## freestanding Hf₀.₅Zr₀.₅O₂ membrane with (101) faces and 8 cation layers, derived from the polar oIII polymorph (Pca2_1), polar axis c, Hf and Zr in alternate planes, at +1.5% biaxial strain, bare
LDA on r2SCAN+rVV10 geometries results
remark: not checked against measurements
energy of the equally strained crystal that it was cut from relative to the bulk monoclinic (P21/c) phase without strain: 79.1 meV per cation

## freestanding ZrO₂ membrane with (101) faces and 8 cation layers, derived from the polar oIII polymorph (Pca2_1), polar axis c, at -3% biaxial strain, bare, faces named by its polarization as cut
r2SCAN on r2SCAN+rVV10 geometries results
remark: not checked against measurements
energy of the equally strained crystal that it was cut from relative to the bulk monoclinic (P21/c) phase without strain: 137.6 meV per cation

## a free-standing (011) film of 8 cation layers cut from polar orthorhombic (Pca21) HfO2, polar axis c, at +3% biaxial strain, bare, faces named by its polarization as cut
PBEsol on r2SCAN+rVV10 geometries results
remark: not checked against measurements
energy of the equally strained crystal that it was cut from relative to the bulk monoclinic (P21/c) phase without strain: 124.7 meV per cation